Task: estimate the r2SCAN result for YSc5InN7 [R3m].
Answer: theoretical widest gap in the density of states around E_F 0.687 eV and theoretical highest occupied to lowest unoccupied eigenvalue gap 0.687 eV

Task: estimate the SevenNet-l3i5 (machine-learned potential) result for TaMnFe2Co4As4 [Pm, #6].
Answer: Voigt–Reuss–Hill shear modulus 51.56 GPa, Young's modulus (Voigt–Reuss–Hill average) 137.1 GPa, highest Gamma-point phonon wavenumber of the calculated cell 313.8 1/cm, ΔE_mix vs. Pmc21 MnFeCo2As2 and Pmc21 TaFeCo2As2 -16.66 meV per atom, Voigt-Reuss-Hill Poisson ratio ν_VRH 0.330 and longitudinal sound speed in the polycrystalline material 4.606 km s⁻¹

Task: estimate the PBEsol result for Al2GeTe [I-42d] (remark: doubtful).
Answer: average electron effective mass 0.32 mₑ

Task: estimate the r2SCAN result for Tl substituting for Al (next to 2 Al and 10 Pt) in Pt5Al3 [Pbam] (1 in 12).
Answer: energy of substitution 2.82 eV

Q: What does r2SCAN+rVV10 give for a 2D form of TlOCl [Pmmn, #59] (layer count 3)?
A: The cleavage energy E_cl is 0.23 J/m^2.

Q: What does PET-OMat-S+D3(BJ) (machine-learned potential) give for ordered Al0.5Ga0.5Se [Cm, #8]?
A: The Voigt–Reuss–Hill shear modulus is 18.09 GPa, the Young's modulus (Voigt–Reuss–Hill average) is 45.42 GPa, the highest Gamma-point phonon wavenumber of the calculated cell is 388.8 1/cm, the ΔE_mix vs. R-3m GaSe and R-3m AlSe is -18.10 meV per atom and the Voigt-Reuss-Hill Poisson ratio ν_VRH is 0.255.

Q: What does HISS give for the lanthanum zinc silicide La4Zn3Si5 [P-6m2, #187]?
A: The density of electronic states g(E) within roughly 0.4 eV on either side of the Fermi level is 0.363 states/eV per atom.

Q: What does PBEsol give for the vanadium iridium telluride V2IrTe6 [C2/m, #12]?
A: The density of electronic states g(E) within roughly 0.2 eV on either side of the Fermi level is 0.620 states/eV per atom, the spin polarization near E_F is 44.58 % and the largest on-site spin moment is 1.492 μ_B.

Task: estimate the HSE06 result for intermetallic Sc4AgCu2Ga [R-3m, #166].
Answer: density of electronic states g(E) within roughly 0.2 eV on either side of the Fermi level 0.550 states/eV per atom

Task: estimate the PBEsol result for a neutral vacant Rh site in intermetallic LaRhGa [P6_3/mmc, #194] (supercell of 24 atoms).
Answer: density of electronic states g(E) within roughly 0.4 eV on either side of the Fermi level 0.788 states/eV per atom

Task: estimate the r2SCAN+rVV10 result for an In substitutional on Zn in intermetallic SrZn2 [P6/mmm, #191] (1/24 substitution).
Answer: density of electronic states g(E) within roughly 0.4 eV on either side of the Fermi level 0.657 states/eV per atom

Task: estimate the HSE06 result for a (001)-oriented surface of titanium molybdenum germanide Ti2MoGe6 [C222, #21] (13.4 Å thick film).
Answer: workfunction 3.98 eV

Q: What does optB88-vdW give for a neutral In vacancy (next to 1 Ge and 2 In) in Ba3In4Ge2 [C2/m] (27-atom cell, from the pure elements) (remark: doubtful: it includes the strain energy of another functional's geometry)?
A: The defect formation energy is 0.87 eV.

Q: What does r2SCAN+rVV10 give for the (001) surface of MgSnGe2O6 [C2/c] (8.0 Å film)?
A: The CBM depth below vacuum is 3.63 eV.

Task: estimate the HSE06 result for the cesium sodium iridium chloride Cs2NaIrCl6 [P-3m1, #164].
Answer: theoretical widest gap in the density of states around E_F 3.717 eV and theoretical highest occupied to lowest unoccupied eigenvalue gap 3.717 eV

Task: estimate the r2SCAN result for the (101) intermetallic MnPt4Ni5 surface [P4/m, #83] (9.2 Å thick film) (remark: doubtful: the result may have an error that comes from the set-up or the analysis).
Answer: largest on-site spin moment 3.990 μ_B

Task: estimate the PBEsol result for the (100) surface of K3OBr [P4/mbm] (10.9 Å film).
Answer: surface energy per unit area 0.26 J/m^2

Task: estimate the PBEsol result for the (101) surface of SrNi4Sn2 [I4/mcm] (5.5 Å film).
Answer: workfunction 3.74 eV

Task: estimate the mBEEF result for the aluminum niobium carbide AlNbC2 [R-3m, #166] (remark: doubtful: it includes the strain energy of another functional's geometry).
Answer: formation energy from the elements -0.12 eV atom⁻¹

Q: What does LDA give for a (100)-oriented surface of magnesium antimonide Mg5Sb [Cmmm, #65] (11.1 Å thick film) (remark: doubtful: it includes the strain energy of another functional's geometry)?
A: The surface energy per unit area is 0.78 J/m^2.

Task: estimate the PBEsol result for a W substitutional on Mo in ordered Ta0.5Nb0.5Mo [P4/mmm, #123] (25% W substitution).
Answer: density of electronic states g(E) within roughly 0.4 eV on either side of the Fermi level 0.694 states/eV per atom

Task: estimate the LDA result for a neutral vacant N site (site 3 of 4) in Ga3Al3N4P2 [P3m1, #156] (supercell of 36 atoms).
Answer: density of electronic states g(E) within roughly 0.4 eV on either side of the Fermi level 0.124 states/eV per atom

Task: estimate the PBEsol result for a neutral Hg-on-As antisite defect in cesium potassium mercury arsenide Cs2K2HgAs2 [R-3m, #166] (supercell of 28 atoms).
Answer: total spin moment per cell 1 μ_B and largest on-site spin moment 0.063 μ_B

Task: estimate the r2SCAN result for the erbium platinum antimonide ErPtSb [F-43m, #216].
Answer: magnetic moment 0.98 μB per atom

Task: estimate the PBEsol result for a (11-20)-oriented surface of lithium niobium oxide LiNbO2 [R3m, #160] (8.7 Å thick film).
Answer: surface energy per unit area 2.46 J/m^2

Task: estimate the r2SCAN result for the yttrium lutetium tantalum oxide YLu2TaO7 [Cmcm, #63].
Answer: unit-cell edge length a 7.335 Å, cell length b 10.34 Å and c 7.398 Å

Q: What does r2SCAN give for a neutral Ga interstitial in AgHg2GaSe4 [I-42m] (32-atom cell)?
A: The largest host-atom relaxation distance is 1.304 Å.

Q: What does HSE06 give for the yttrium scandium indium nitride Y3Sc3In2N8 [R-3m, #166]?
A: The theoretical widest gap in the density of states around E_F is 1.520 eV and the theoretical highest occupied to lowest unoccupied eigenvalue gap is 1.520 eV.

Task: estimate the r2SCAN result for a neutral vacant B site in titanium tantalum boride Ti2TaB6 [P-31m, #162] (supercell of 27 atoms).
Answer: density of electronic states g(E) within roughly 0.4 eV on either side of the Fermi level 0.150 states/eV per atom

Task: estimate the optB88-vdW result for a Re substitutional on Mn in scandium zirconium manganese antimonide Sc3Zr3MnSb2 [P-62m, #189] (25% Re substitution).
Answer: density of electronic states g(E) within roughly 0.4 eV on either side of the Fermi level 1.101 states/eV per atom, spin polarization near E_F 9.91 %, total spin moment per cell 5.992 μ_B and largest on-site spin moment 1.703 μ_B

Q: What does r2SCAN give for MgCd2Y4Ag [I4mm]?
A: The theoretical band gap is 0.00 eV.

Q: What does HSE06 give for a neutral vacant Se site in ScZrPSe [R3m, #160] (52-atom host supercell, chemical potentials taken from the elemental phases) (remark: doubtful: it includes the strain energy of another functional's geometry)?
A: The defect formation energy is 4.26 eV.